DFT results

PBE+D3(BJ) predicts that a 2D sheet of 2H-tin disulfide (1L) has a mean distance to the nearest neighbour of 2.584 Å, a height between the outermost atoms of 2.970 Å and a lattice constant a of 3.662 Å.
r2SCAN meta-GGA gives a (001)-oriented surface of naquite (iron monosilicide) (4.4 Å thick layer) (remark: doubtful) a mean distance to the nearest neighbour of 2.290 Å, a distance between the film's outermost nuclei of 2.966 Å and a shortest distance between two atoms of 2.283 Å.
GGA-PBEsol predicts that RuIr(11-20) (space group #166) (5.4 Å thick layer) has a mean distance to the nearest neighbour of 2.534 Å, a distance between the film's outermost nuclei of 3.682 Å and a shortest distance between two atoms of 2.527 Å.
r2SCAN meta-GGA predicts that YSc$_2$InAlN$_5$(010) (space group #44) (6.9 Å thick layer) has a mean distance to the nearest neighbour of 2.190 Å, a distance between the film's outermost nuclei of 4.736 Å and a shortest distance between two atoms of 2.037 Å.